Q: What does optB86b-vdW on r2SCAN geometries give for dissolved Sn in NiAl [Pm-3m] (rich limits set by the pure elements or spontaneous vacancies, ignoring other compounds) (remark: the same calculation in r2SCAN missed its lab check; this route is in doubt)?
A: The equilibrium activation energy for diffusion by the Ni vacancy mechanism, relative to its most stable site (Ni-rich limit) is 6.16 eV, the equilibrium activation energy Q for diffusion via Al vacancies in the Ni-rich limit, measured from its lowest-energy site is 2.34 eV, the equilibrium activation energy Q for diffusion via Ni vacancies in the Al-rich limit, measured from its lowest-energy site is 2.96 eV and the equilibrium activation energy for diffusion by the Al vacancy mechanism, relative to its most stable site (Al-rich limit) is 3.41 eV.

Task: estimate the harmonic transition-state theory on rev-vdW-DF2 result for RuH(PF₂)(PF₃)₂(ads) → RuH(PF₂)(PF₃)(ads) + PF₃(ads) on Ru(0001) (remark: this method missed its lab check on barriers; an earlier saddle may be higher).
Answer: log10(k1/s⁻¹), forward step, T = 200 °C 6.4, log10(k1/s⁻¹), forward step, T = 300 °C 7.5, log10(k1/s⁻¹), forward step, T = 400 °C 8.3 and 300 °C reverse rate constant per site at unit coverages, log10(k/s⁻¹) 6.7